Calculated properties

With r2SCAN, we obtain for Zr2Mn3Al [R-3m, rhombohedral] a shear modulus G of 79 GPa and an E of 182 GPa.
With r2SCAN, we obtain for Be13Si3B6C2 [I-43m] a shear modulus G of 200 GPa and an E of 433 GPa.
With r2SCAN, we obtain for Mg3Ni3Rh8Ga2 [Pm-3m, cubic] a shear modulus G of 84 GPa and an E of 218 GPa.
With r2SCAN, we obtain for ScMnNi4 [F-43m, cubic] a shear modulus G of 77 GPa and an E of 199 GPa.
With r2SCAN, we obtain for CsBa3V7RuAs8 [C2] a shear modulus G of 35 GPa and an E of 87 GPa.
Calculations on Hf2Ni9Ge [R3m, rhombohedral] with r2SCAN yield a shear modulus G of 92 GPa and an E of 239 GPa.
With r2SCAN, we obtain for Fe13Sn3 [Pm-3m, cubic] a shear modulus G of 46 GPa and an E of 125 GPa.
With r2SCAN, we obtain for RbK3Na2Al2H12 [Pn-3m] a shear modulus G of 24 GPa and an E of 56 GPa.